Calculated properties

C12H11F3N6 (P-1) | r²SCAN+rVV10 | electron band mass 15.00 m0
TlNiIrCl6 (P312) | r²SCAN+U+rVV10 | electron band mass 7.20 m0
K2O8P2Pa (P-3, #147) | DFT-r2SCAN | electron band mass 11.00 m0
Rb2NaGaBi2 (Ibam) | r²SCAN+rVV10 | electron band mass 0.11 m0
Mn2O7Si2 (Cmcm, #63) | r²SCAN+U | electron band mass 2.50 m0
Br5IRb2V (Imm2, #44) | r²SCAN+U+rVV10 | electron band mass 1.70 m0
BaCl6CrNa (P312, #149) | r²SCAN+U+rVV10 | electron band mass 12.00 m0
F3Mn2O (Imma, #74) | r²SCAN+U | electron band mass 0.79 m0
C11H9CdN7O4 (P-1, #2) | r²SCAN+rVV10 | electron band mass 6.30 m0
AsNaO6Ti2 (C2/c, #15) | DFT-r2SCAN | electron band mass 4.90 m0
C6H4AgNO2 (P21/c) | r²SCAN+rVV10 | electron band mass 2.70 m0
Hf3Pd4Sb4 (I-42m) | DFT-r2SCAN | electron band mass 0.39 m0